Simulation summary

CuAuS (Fddd, no. 70) / r2SCAN / mass density 9.19 g/cm3 / decomposition energy (negative if stable) 133 meV/atom / cohesive energy 3.49 eV per atom / DOS at the Fermi level 0.02 per eV per atom
Ti6TlPbN (P3m1, no. 156) / LDA / enthalpy of formation -0.64 eV per atom
CsLiV2Cl6 (P-6m2) / r2SCAN+rVV10 / enthalpy of formation -1.91 eV per atom
Mn7O4F6 (I-4m2) / r2SCAN+U / cell volume per atom 12.3 Å³ per atom
Li4CuO2F3 (C2/m, no. 12) / r2SCAN+rVV10 / cell volume per atom 8.4 Å³ per atom
NaCrSe2 (Fd-3m, no. 227) / PBE / enthalpy of formation -0.78 eV per atom
Y3CHSe2 (R3m, no. 160) / DD-r2SCANH with spin-orbit coupling / DD-r2SCANH minimum direct gap minus fundamental gap 0.21 eV
RbCuF3 (P4/mbm) / r2SCAN+rVV10 / degree of spin polarisation of a current flowing in the best direction 0.0 % / max. AM spin splitting 0.00 eV / mean altermagnetic spin-splitting energy ⟨ΔE⟩ 0.000 eV / stabilization energy of the best altermagnetic state over the best non-altermagnetic state -61.4 meV per magnetic atom
LiCeMg (P63/mmc) / PBE / maximum local moment m_max 1.13 Bohr magnetons / volume magnetization μ0M 0.00 T / absolute spin polarisation at the Fermi level 0.0 % / E(lowest non-FM order) − E(FM) -14 meV per magnetic atom
Cs2CaVF6 (Fm-3m) / r2SCAN+U / rigidity modulus 35 GPa / elastic modulus 89 GPa
TmMn6GaSn5 (P-6m2, no. 187) / r2SCAN / cell volume per atom 18.6 Å³ per atom
Cs2ZrTe3 (Cmcm, no. 63) / HSEsol / enthalpy of formation -1.21 eV per atom
KFeTe2 (I-42d, no. 122) / r2SCAN+rVV10 / cell volume per atom 34.1 Å³ per atom
KCeO2 (R-3m) / r2SCAN / magnetization M 0.25 Bohr magnetons per atom
B2 ZrCu, NM calculation / r2SCAN / computed band gap Eg 0.00 eV
Mn2Pd3Ag15 (R-3m, no. 166) / r2SCAN / mass density 10.17 g/cm3 / decomposition energy (negative if stable) 44 meV/atom / cohesive energy 3.17 eV per atom / DOS at the Fermi level 0.32 per eV per atom
NaCdVO4 (Cmcm, no. 63) / PBE / mass density 4.27 g/cm3 / decomposition energy (negative if stable) -36 meV/atom / cohesive energy 4.81 eV per atom
Li5Ga2Al3O10 (C2/m) / HSE06 / computed smallest direct gap 7.08 eV
CsTlSnTe3 (Cmcm) / r2SCAN+rVV10 / rigidity modulus 6 GPa / elastic modulus 17 GPa
LiCdBr3 (P3m1, no. 156) / r2SCAN+D4 / cell volume per atom 28.0 Å³ per atom
TbN (Fm-3m) / PBE / mass density 9.49 g/cm3 / decomposition energy (negative if stable) -1272 meV/atom / DOS at the Fermi level 0.01 per eV per atom [lab value: density 9.566 g/cm³ (X-ray)]
Mo2SiS (Imm2), no spin / PBE / bulk modulus B0 199 GPa
Pr2ScMoO6 (P2_1/c, no. 14) / r2SCAN (remark: 4f moments left out) / magnetization M 0.00 Bohr magnetons per atom
PdReCl6 (R-3, no. 148) / r2SCAN+rVV10 / maximum local moment m_max 1.54 Bohr magnetons / volume magnetization μ0M 0.07 T